Computed values

HSE gives B3PTa4 (No. 166) a calculated bandgap of 0.00 eV.